PbTi2SnO6 (Fm-3m) by SevenNet-l3i5 (machine-learned potential) -> compression modulus 174 GPa
MoCoGaC (No. 187) by PET-OMat-S (machine-learned potential) -> compression modulus 182 GPa
Sc3ZrIr2Rh2 (P4mm) by PET-OMAD-S (machine-learned potential) -> compression modulus 154 GPa
HgBe3S3Te (No. 156) by DFT (PBEsol) -> compression modulus 72 GPa
Fe7Co2Al3 (No. 12) by PET-OMat-S (machine-learned potential) -> compression modulus 166 GPa
In4SiS3 (P2/c) by DFT (PBEsol) -> compression modulus 65 GPa
Sc4PdAu2Ga (No. 166) by r2SCAN meta-GGA -> compression modulus 109 GPa
rock salt SrO by HSE06 hybrid DFT (remark: doubtful) -> compression modulus 92 GPa; vs experimental value: bulk modulus 88 GPa (ultrasonics)
Ti3VRu4 (No. 123) by MACE-MPA-0 (machine-learned potential) -> compression modulus 240 GPa
HfZr2Co9 (No. 166) by MACE-MPA-0 (machine-learned potential) -> compression modulus 178 GPa
Sc3Al (No. 221) by r2SCAN meta-GGA -> compression modulus 65 GPa
ScSb (No. 198) by DFT (PBEsol) -> compression modulus 76 GPa; vs experimental value: ScSb (Fm-3m): bulk modulus 58 GPa
ScPt5Sb (No. 123) by HSE06 hybrid DFT -> compression modulus 197 GPa
ordered CuMg0.25Cd0.75Bi (No. 215) by PET-OMAD-S (machine-learned potential) -> compression modulus 64 GPa
HfFeIr2 (No. 123) by HSE06 hybrid DFT (remark: doubtful: the cell isn't fully relaxed) -> compression modulus 227 GPa
YUBi2 (No. 123) by DFT (PBEsol) -> compression modulus 64 GPa